Relaxed structures from a DFT study of the etch step *GeBr + HBr(g) → *GeBr-Br + H (on 1 O) (HBr splitting its H-Br bond; once the site has reacted with 1 HBr) on bare rutile GeO2(110)

They can include metastable forms, forms that only their symmetry keeps from distorting, and reference structures, such as a clean host or a free molecule. Many lattices were held, and may come from another functional. Learned potentials proposed many of the starting structures, and made any amorphous part.

A slab (2 Br, 48 Ge, 2 H and 96 O atoms), relaxed in r2SCAN+rVV10 with the first 72 atoms held:
148
Lattice="10.6193 0 0 3.3333 10.0826 0 0 0 27.5" pbc="T T F"
O 6.471 0.84 6
O 8.796 2.521 6
O 11.121 4.201 6
O 2.828 5.881 6
O 5.153 7.562 6
O 7.478 9.242 6
Ge 5.308 0 7.066
Ge 7.633 1.681 7.066
Ge 9.959 3.361 7.066
Ge 12.284 5.041 7.066
Ge 3.99 6.722 7.066
Ge 6.316 8.402 7.066
O 8.778 0.096 7.162
O 4.163 1.584 7.163
O 11.103 1.776 7.162
O 6.489 3.264 7.163
O 2.809 3.457 7.162
O 8.814 4.944 7.163
O 5.135 5.137 7.162
O 11.139 6.625 7.163
O 7.46 6.818 7.162
O 2.846 8.305 7.163
O 9.786 8.498 7.162
O 5.171 9.986 7.163
Ge 10.618 0 7.459
Ge 2.324 1.68 7.459
Ge 4.649 3.361 7.459
Ge 6.975 5.041 7.459
Ge 9.3 6.722 7.459
Ge 11.626 8.402 7.459
O 6.47 0.84 8.44
O 8.796 2.52 8.44
O 11.121 4.2 8.44
O 2.827 5.881 8.44
O 5.153 7.561 8.44
O 7.478 9.242 8.44
O 10.617 0 9.256
O 2.323 1.68 9.256
O 4.649 3.361 9.256
O 6.974 5.041 9.256
O 9.299 6.722 9.256
O 11.625 8.402 9.256
Ge 6.47 0.84 10.282
Ge 8.795 2.52 10.282
Ge 11.121 4.2 10.282
Ge 2.827 5.881 10.282
Ge 5.152 7.561 10.282
Ge 7.478 9.242 10.282
O 8.347 0.692 10.391
O 4.593 0.988 10.39
O 10.672 2.372 10.391
O 6.918 2.668 10.39
O 2.378 4.053 10.391
O 9.244 4.349 10.39
O 4.704 5.733 10.391
O 11.569 6.029 10.39
O 7.029 7.413 10.391
O 3.275 7.71 10.39
O 9.355 9.094 10.391
O 5.601 9.39 10.39
Ge 1.161 0.84 10.512
Ge 3.486 2.52 10.512
Ge 5.811 4.201 10.512
Ge 8.137 5.881 10.512
Ge 10.462 7.562 10.512
Ge 12.788 9.242 10.512
O 10.617 -0.001 11.677
O 2.323 1.68 11.677
O 4.649 3.36 11.677
O 6.974 5.041 11.677
O 9.3 6.721 11.677
O 11.625 8.402 11.677
O 6.492 0.856 12.245
O 5.151 7.561 12.24
O 7.475 9.24 12.243
O 8.817 2.536 12.288
O 11.102 4.187 12.285
O 2.806 5.866 12.251
Ge 5.318 0.007 13.39
Ge 3.976 6.712 13.385
Ge 6.314 8.401 13.413
O 4.201 1.528 13.512
Ge 7.665 1.703 13.454
O 2.778 3.499 13.53
Ge 12.246 5.013 13.48
O 5.105 5.191 13.535
O 11.17 6.582 13.53
O 7.414 6.87 13.538
O 2.886 8.26 13.536
O 9.745 8.552 13.512
O 5.206 9.926 13.539
O 8.754 0.141 13.554
Ge 2.326 1.682 13.619
O 11.074 1.802 13.574
O 6.524 3.228 13.555
Ge 4.645 3.358 13.609
Ge 9.968 3.367 13.55
O 8.829 4.91 13.574
Ge 6.972 5.044 13.628
Ge 9.303 6.723 13.62
Ge 11.621 8.399 13.609
Ge 3.333 10.079 13.628
O 6.45 0.826 14.644
O 8.785 2.512 14.749
O 2.855 5.9 14.652
O 5.151 7.56 14.661
O 7.474 9.239 14.67
O 11.13 4.207 14.762
O 2.368 1.652 15.463
O 4.633 3.354 15.453
O 6.941 5.08 15.533
O 9.287 6.773 15.463
O 11.614 8.39 15.454
O 3.357 10.039 15.533
Ge 6.453 0.828 16.433
Ge 2.834 5.886 16.441
Ge 5.156 7.564 16.448
Ge 7.476 9.241 16.465
O 8.284 0.682 16.633
O 6.889 2.612 16.633
O 2.415 4.117 16.646
O 11.642 6.044 16.646
Ge 1.195 0.903 16.743
O 10.65 2.384 16.685
Ge 8.783 2.511 16.683
Ge 5.762 4.15 16.739
O 9.248 4.324 16.684
Ge 8.208 5.895 16.743
Ge 12.724 9.212 16.74
O 4.618 0.933 16.767
Ge 11.141 4.215 16.839
O 4.69 5.791 16.773
O 6.988 7.451 16.785
O 3.326 7.679 16.773
O 9.31 9.135 16.768
O 5.623 9.34 16.785
Ge 3.479 2.543 16.867
Ge 10.482 7.549 16.867
O 2.309 1.676 17.91
O 4.674 3.369 17.92
O 9.291 6.71 17.91
O 11.641 8.423 17.92
O 6.963 5.041 17.951
O 13.947 10.072 17.952
H 10.191 0.56 18.626
H 7.373 4.459 18.624
Br 8.541 2.336 19.136
Br 11.364 4.377 19.173
